First-principles data

monoclinic ZrO2 in P21/c, Cl on O's site next to Ta on Zr's site, in its lowest form at each charge by HSE06 (remark: the supercell may bias an open shell's anisotropy; not checked against measurements) -> Fermi level above EV at which the stable charge state changes between 0 and -2, for a hydrostatic volume change of -1.5% 5.125 eV, Fermi level above EV at which the stable charge state changes between 0 and -2, for a hydrostatic volume change of +1.5% 5.022 eV, ε(0/-2) − E_VBM at -2% biaxial (001) strain 5.297 eV, ε(0/-2) − E_VBM at +2% biaxial (001) strain 4.894 eV, defect level E(0/-2) − Ev, uniaxially stressed along [100] to -1% strain 5.129 eV, defect level E(0/-2) − Ev, uniaxially stressed along [100] to +1% strain 5.002 eV